Computed values

crystal & case & functional & result \\
\hline
t-Hf0.5Zr0.5O2 (P42/nmc) & -1% biaxial strain relative to the polar phase's (011) plane, lowest-energy orientation for this phase, one Hf16Zr16O64 SQS cell & r²SCAN+rVV10 & Q_Bader(Hf), mean 2.74 e; Q_Bader(Zr), mean 2.70 e; Q_Bader(O), mean -1.36 e \\
P21/c HfO2 & on a (001) polar-phase template at +2% epitaxial strain, each phase in its own minimum-energy orientation & r²SCAN+rVV10 & Q_Bader(Hf), mean 2.72 e; Q_Bader(O), mean -1.36 e \\